Ge2LaMnPd (I-4m2) by DFT (LDA) => density of states within about 0.2 eV of the Fermi level 0.582 states/eV per atom, spin polarisation near the Fermi level -4.20 %, largest spin moment on one atom 3.302 μB
L1₁-ordered CuPt, 3 GPa by MEAM (force field) => lowest optical phonon at the zone centre (negative if imaginary) 101.1 cm⁻¹
AsRbS2 (Cc) by TPSS => electron effective mass 1.54 electron masses
BeCa2N2 (I4/mmm) by DFT-r2SCAN => lowest optical phonon at the zone centre (negative if imaginary) 171.8 cm⁻¹, mean lattice thermal conductivity at 300 K 15.42 W/(m K), lattice thermal conductivity across the c axis at 300 K 16.68 W/(m K), lattice thermal conductivity along the c axis at 300 K 12.89 W/(m K), mean lattice thermal conductivity at 300 K with a single isotope of each element 16.00 W/(m K)
AgNi2Sb (Fm-3m), in the unit cell of Ni2CuSb by SCAN => magnetic moment 0.0 μB per atom
Al2MoPt3 (P4/mmm) by DFT-HSE06 => volume 14 Å³ per atom
AlAsInP (P3m1), shear strain of +4.5% between the [1-100] and [0001] directions by DFT-r2SCAN => lowest optical phonon at the zone centre (negative if imaginary) 43.57 cm⁻¹, mean electronic relative permittivity 8.933, long-wavelength refractive index (mean over directions) 2.989
AgSi2V (P4/mmm) by DFT-PBEsol => density of states within about 0.2 eV of the Fermi level 0.539 states/eV per atom, Drude plasma energy (mean over directions) 4.076 eV, Drude plasma energy (in the basal plane) 4.470 eV, Drude plasma energy (along c) 3.146 eV, resistivity times mean free path, ρλ (mean over directions) 12.76 10⁻¹⁶ Ω m², resistivity times mean free path, ρλ (in the basal plane) 10.38 10⁻¹⁶ Ω m²